Calculated properties

Formula; Symmetry; System; Functional; Remark; Result
alpha-ZrSi; Pnma; -; r2SCAN; -; "rms Fermi velocity 5.01 10⁵ m/s; plasma frequency along the a axis 2.85 eV; plasma frequency along the b axis 2.82 eV; plasma energy along the c direction 2.88 eV"
O4SnZr; P2/c, #13; -; PBE0; without LO-TO splitting; top zone-centre optical mode 763 cm-1
BiCrO3; Pnma; -; r2SCAN+U; -; bulk modulus B 191 GPa
NbO5Sb; C2/c, #15; (10-2)-oriented surface; r2SCAN; -; surface energy σ 0.9 J m⁻²